{"formula": "triclinic potassium trithiostannate", "sg": "#2", "xc": "r2SCAN+rVV10", "elastic constant (C44) [GPa]": 14.7, "elastic constant (C55) [GPa]": 6.3, "elastic constant (C66) [GPa]": 7.0, "elastic constant (C14) [GPa]": 2.2, "elastic constant (C15) [GPa]": -3.0, "elastic constant (C16) [GPa]": -2.4}
{"formula": "LiCa3Si2N5", "sg": "C2/c", "xc": "r2SCAN", "volume [Å³ per atom]": 12.3}
{"formula": "monoclinic CrTi2Se6", "sg": "#12", "xc": "r2SCAN+rVV10", "quadrupole coupling size (Ti) [MHz]": 15.7, "highest NQR line (Ti) [MHz]": 3.36}
{"formula": "trigonal ZnMnIrO6", "sg": "#163", "xc": "r2SCAN+U", "bulk modulus [GPa]": 155}
{"formula": "tetragonal Ca2MgIr4P3", "sg": "#115", "case": "193Ir Mössbauer spectrum", "xc": "r2SCAN", "mean isomer shift against Ir metal [mm/s]": 0.14}
{"formula": "Sr2BN2F", "sg": "Pnma", "xc": "r2SCAN", "electron density of states mass [m_e]": 0.47, "effective density of conduction states at 300 K [per cm³]": 8e+18, "distance to the next conduction band [eV]": 0.59, "hole mass [m_e]": 1.4, "hole density of states mass [m_e]": 1.5, "effective density of valence states at 300 K [per cm³]": 4.5e+19}
{"formula": "La3P2S", "sg": "Immm", "xc": "r2SCAN+rVV10", "remark": "metallic, and in good metals electrons carry most of the heat", "bulk over shear modulus": 1.68, "longitudinal sound speed [km/s]": 5.27, "transverse sound speed [km/s]": 3.03, "mean sound speed [km/s]": 3.37, "Debye temperature [K]": 335, "minimum lattice thermal conductivity [W/(m K)]": 0.70}
{"formula": "C4H14N2O10S2V", "sg": "P-1", "xc": "r2SCAN+U+rVV10 shifted to the HSE06 gap", "refractive index at 589 nm (at 30° from b)": 1.58, "refractive index at 589 nm (at 4° from a)": 1.60, "refractive index at 589 nm (at 11° from c)": 1.65}
{"formula": "monoclinic AsS2", "sg": "#12", "xc": "r2SCAN+rVV10", "electron mass within layers [m_e]": 0.36, "electron density of states mass [m_e]": 1.4, "effective density of conduction states at 300 K [per cm³]": 4e+19, "distance to the next conduction band [eV]": 0.13, "hole mass [m_e]": 0.34, "hole mass within layers [m_e]": 0.23}
{"formula": "tetragonal PrIr4B4", "sg": "#86", "xc": "r2SCAN", "mean Bader basin volume (Pr) [Å³]": 18.3, "mean Bader basin volume (Ir) [Å³]": 17.5, "mean Bader basin volume (B) [Å³]": 7.2}
{"formula": "tetragonal Au2ZrGe", "sg": "#123", "xc": "r2SCAN", "permittivity at 633 nm (ε1)": -0.13, "permittivity at 633 nm (ε2)": 27}
{"formula": "NbRuIrZn", "sg": "F-43m", "xc": "r2SCAN", "volume [Å³ per atom]": 14.7}
{"formula": "tetragonal AgCuZnGeTe4", "sg": "#82", "xc": "r2SCAN+rVV10", "volume [Å³ per atom]": 28.4}
{"formula": "trigonal YCu3(OH)6Cl3", "sg": "#164", "xc": "r2SCAN shifted to the HSE06 gap", "refractive index at long wavelengths": 1.78, "electronic permittivity": 3.17, "refractive index at 589 nm": 1.81, "birefringence at long wavelengths": 0.023, "birefringence at 589 nm": 0.037, "Abbe number": 32}
{"formula": "triclinic C5H6N2NiO6", "sg": "#2", "xc": "r2SCAN+U+rVV10", "effective density of valence states at 300 K [per cm³]": 2.2e+20, "distance to the next valence band of its spin [eV]": 0.00, "distance to the valence top of the other spin [eV]": 0.38}
{"formula": "orthorhombic PdPt3Ga2", "sg": "#26", "xc": "r2SCAN", "nearest neighbours (Pt–Ga) [Å]": 2.54, "nearest neighbours (Pd–Ga) [Å]": 2.58}
{"formula": "hexagonal Y4SnN3", "sg": "#194", "xc": "r2SCAN", "states at the Fermi level [per eV per atom]": 0.16}
{"formula": "tetragonal Sr2MnRh4Ge3", "sg": "#115", "xc": "r2SCAN", "states at the Fermi level per eV per atom of its element (Sr 4d)": 0.29, "states at the Fermi level per eV per atom of its element (Mn 3d)": 0.20, "states at the Fermi level per eV per atom of its element (Rh 4d)": 0.36, "states at the Fermi level per eV per atom of its element (Ge 4s)": 0.052, "states at the Fermi level per eV per atom of its element (Ge 4p)": 0.34}
{"formula": "tetragonal SrZn11", "sg": "#141", "xc": "r2SCAN", "computed band gap [eV]": 0.00}
{"formula": "trigonal PbMnTeO6", "sg": "#149", "xc": "r2SCAN+U", "formation energy [eV per atom]": -1.53}
{"formula": "monoclinic In2CrZr2Se6", "sg": "#12", "xc": "r2SCAN+rVV10 shifted to the HSE06 gap", "computed onset above band gap [eV]": 0.31, "onset of direct absorption at 10 per μm [eV]": 0.86, "direct absorption at 589 nm [per μm]": 24, "efficiency of an ideal solar cell 0.5 μm thick by direct absorption [%]": 8.8}
{"formula": "tetragonal La2Pd4ZnGa3", "sg": "#115", "xc": "r2SCAN", "colour CIELAB (L*)": 80, "colour CIELAB (a*)": -2, "colour CIELAB (b*)": 13, "colour CIELAB (C*)": 14}
{"formula": "CrGeON", "sg": "P4/nmm", "xc": "r2SCAN+rVV10", "electrons per atom (filled shells, O 2p)": 4.9, "band centre from the Fermi level (filled shells, O 2p) [eV]": -5.89, "electrons per atom (filled shells, N 2p)": 4.0, "band centre from the Fermi level (filled shells, N 2p) [eV]": -5.12}
{"formula": "monoclinic Cs3AmO2Cl4", "sg": "#15", "xc": "r2SCAN+rVV10", "energy above hull [meV/atom]": 38, "cohesive energy [eV/atom]": 3.94, "density [g/cm³]": 4.36, "formation energy with spin-orbit coupling [eV/atom]": -2.395}